Simulation summary

## Mg₂ZnSe₂Te (No. 119)
DFT (PBEsol) results
elastic constant C13: 40.94 GPa
elastic constant C33: 62.44 GPa
elastic constant C44: 18.93 GPa
νH: 0.353
speed of sound (longitudinal, polycrystalline): 4.089 km s⁻¹
isotropic aggregate VS: 1.951 km s⁻¹

## Ag₂BiGaSe₄ (No. 82)
DFT (r2SCAN) results
softest optical mode frequency at q = 0 (negative if unstable): 14.48 cm-1

## ScGa₅N₆ (No. 156)
DFT (LDA) results
electron effective mass m*: 0.21 m₀

## Ag₂SiS₃ (No. 15)
DFT (r2SCAN) results
enthalpy of formation: -0.38 eV atom⁻¹

## Ba₃SrHf₂Se₈ (No. 5)
DFT (r2SCAN) results
volume: 33.9 A^3/atom

## CaH₄S₂Br₂ (No. 12)
hybrid DFT (HSE06) results
calculated Eg: 5.25 eV

## hcp Ag (No. 194), [0001], [112̄0] shear strain component = +4.5%
EAM (force field) results
softest optical mode frequency at q = 0 (negative if unstable): 74.88 cm-1

## Ba₂H₃Cl (No. 164)
DFT (r2SCAN) results
calculated Eg: 2.56 eV

## LaAgOSe (No. 129), +2% [001] uniaxial strain
DFT (r2SCAN) results
volume: 20.3 A^3/atom

## ZnCdHg₂Te₄ (No. 111)
vdW-DF3-opt2 results
elastic constant C44: 19.36 GPa
νH: 0.349
speed of sound (longitudinal, polycrystalline): 2.960 km s⁻¹
isotropic aggregate VS: 1.425 km s⁻¹
θD from elastic constants: 147.5 K

## CoRhIn₂O₈ (No. 2)
DFT (PBEsol) results
remark: doubtful
volume: 11.0 A^3/atom

## SnHfS₄ (No. 160)
r²SCAN+rVV10 results
enthalpy of formation: -0.96 eV atom⁻¹

## Zr3Ir2NiZnAl2 (Amm2)
DFT (r2SCAN) results
room-temperature resistivity: 46.2 μΩ-cm

## NiTe (No. 166), +2% [11̄00] uniaxial strain
r²SCAN+D3(BJ) results
DOS within ~0.2 eV of EF: 0.665 states/eV per atom
Fermi-surface average of vF: 5.137 10⁵ m/s
energy relative to the unstrained structure: 1.895 meV atom⁻¹
uniaxial tensile stress (negative in compression): 1.434 GPa

## Ag₄Br₃I (No. 221)
r²SCAN+SOC results
volume: 25.4 A^3/atom

## Ti6ZnTe2 (P-62m)
PET-OMAD-S (machine-learned potential) results
elastic constant C44: 58.25 GPa
νH: 0.307
speed of sound (longitudinal, polycrystalline): 5.457 km s⁻¹
isotropic aggregate VS: 2.881 km s⁻¹
θD from elastic constants: 370.0 K